Computed values

With RPBE//rev-vdW-DF2, we obtain for the reaction RuCp2* → Ru(cyclo[CCHCHCHCH])(Cp)* + H* on Ru(0001) precovered with 7.5 CO per nm² (in-plane cell area 1.59 nm²) (remark: the reactant is unbound in this method, so this means little) an activation energy from the adsorbed reactant of 0.55 eV.

With r2SCAN-D4/SMD//B3LYP-D4 with no outer waters and a literature proton hydration energy, we obtain for the aqueous equilibrium [Ca(C2H3O2)(H2O)6]⁺ ⇌ [Ca(C2H3O2)(OH)(H2O)4] + H2O + H⁺ (ligand, in any protonation state: acetate) (remark: the same calculation in ωB97M-V/SMD missed its lab check; the method's mean absolute error on like measurements is 4.0 log units) a −log₁₀ Ka (T = 25 °C) of 16.0.

Calculations on the hafnium-zinc pair (Hf_{Al}–Zn_{Al}) in 2H-aluminum nitride (charge +1, spin 1/2, about Cs symmetry, nucleus: Hf with 5 N at 2.02 to 2.94 Å, part of the defect, 4.98 Å from the atom with the most spin) with r2SCAN on HSE06 geometries yield a spin density integrated over the atom's Voronoi cell of 0.003 electrons.

With r2SCAN+rVV10, we obtain for a free-standing (001) film of 6 cation layers cut from monoclinic (P21/c) Hf0.5Zr0.5O2 (Hf and Zr in alternate planes, with 2 HF taken up on each face per 27 Å² cell) (remark: not checked against measurements) a surface excess stress parallel to the cell edge of length 5.11 Å (positive values indicate tension) of -0.93 N/m, a surface stress in the in-plane direction orthogonal to the 5.11 Å edge of the surface cell (positive values tensile) of -0.98 N/m and an absolute off-diagonal component of the surface stress tensor, with one axis along the 5.11 Å cell edge of 1.22 N/m.

With PBE0-D3(BJ)/SMD//B3LYP-D4, we obtain for the aqueous cleavage of the Ge-Se bond of GeH2(OH)-SeGeH3 (a cluster model of GeSe) by water (3 further explicit waters, in pure water, direct path with no adduct) (remark: this method missed its lab check; the change with temperature is unreliable) a log10 of the Eyring rate constant per bond (s⁻¹) in pure water at 80 °C of 1.4 and a log10 of the Eyring rate constant per bond (s⁻¹) in pure water at 160 °C of 1.9.

With rev-vdW-DF2//r2SCAN+rVV10, we obtain for the reaction O-H* + InMe3 → O-InMe2* + CH4 (first ligand exchange) on dried amorphous SiO2, with strained, exposed Si and 1.4 free OH per nm² (in-plane supercell area of 1.45 nm²) (remark: not checked against measurements; may bind too strongly, as part of the slab is held; one patch of a glass that a learned potential made) an E(pre-reaction complex) − E(surface) − E(gas-phase reactant) of -0.75 eV.

With harmonic transition-state theory on RPBE//rev-vdW-DF2, we obtain for the reaction Rh(cyclo[CH2CHCHCHCHCH])(MeCp)* → Rh(MeCp)* + cyclo[CH2CHCHCHCHCH]* on Rh(111) (remark: an adsorbate's ring lies on the surface, and has nearly left its metal; the barrier may be too low, as DFT didn't follow the whole path; the barrier may be far too high, as the path may not begin at the reactant's lowest pose) a log10 kf(200 °C) in s⁻¹ of 7.2, a log10 kf(300 °C) in s⁻¹ of 8.2 and a log10 kf(400 °C) in s⁻¹ of 8.9.

With HSE06 hybrid DFT, we obtain for an N vacancy with added H near the interface of Si3N4 on Si(001) (3.7 Å into the amorphous Si3N4 from interface 1) (remark: one site in one model) a net magnetic moment (spin only) in charge state 0 of 0.00 μB, a H–Si bond length, the shortest bond of the H atom, in charge state 0 of 1.460 angstrom and an IAO-based partial atomic charge on H at total charge 0 of -0.20 e.

With ωB97M-V/SMD//B3LYP-D4, we obtain for the intermediate in the aqueous cleavage of the Si-H bond of SiH3-H by NH2O⁻ (3 further explicit waters, etchant at 1 mol/L, associative path; at this point: adduct) a Si(central)–H(leaving) Wiberg index of 0.90, a charge of the central Si in Knizia's intrinsic atomic orbital scheme of 0.65 e, an IAO partial charge of the leaving hydrogen atom of -0.21 e and a Si–O Wiberg index for the newly created bond of 0.34.

With optB88-vdW on rev-vdW-DF2 geometries, we obtain for an ordered monolayer of the alkyne C8H6 (Si-H* + R-C≡CH → Si-CH=CHR*, R = phenyl) on Si(110) with a full monolayer of atomic H in atop positions (remark: not checked against measurements; a small difference, which magnifies errors) a reaction energy per additional molecule as coverage goes from 3.19 to 4.79 nm⁻² (negative if favourable) of -2.7 eV.

Calculations on the etch step (*N)2SiCl2 + HF(g) → (*N)SiCl2F + *NH (HF breaking the Si-N back bond; once the site has reacted with 1 HCl; the site also has a dative bond to *NH2) on β-Si3N4(0001) with 6.0 Cl and 6.0 NH per nm² (1.50 nm² cell) with r2SCAN+rVV10 (remark: charges from the smooth valence density) yield a partial charge (Bader) on the reacting nitrogen at the transition state of -2.16 e, a partial charge (Bader) on the reacting silicon at the transition state of 2.95 e, a partial charge (Bader) on the reacting fluorine at the transition state of -0.78 e and a partial charge (Bader) on the reacting hydrogen at the transition state of 0.62 e.

Calculations on Al substituting for Mo at the coincidence interface of tetragonal MoSi2(110) with Ru(0001) (one solute atom per 1.24 nm², matched at 7:19 surface cells, rotated by 4.2°, Ru strained by 1.6% and 1.3%) with RPBE (remark: the same calculation in r2SCAN missed its lab check; an idealized interface, with no sites tried inside the Ru; a lower structure may exist; a lower, rearranged form isn't counted; the conductor would break within itself first) yield a Rice-Wang change in cleavage work per impurity atom (negative when embrittling), impurity left on the Ru side of the cleaved interface of -0.43 eV.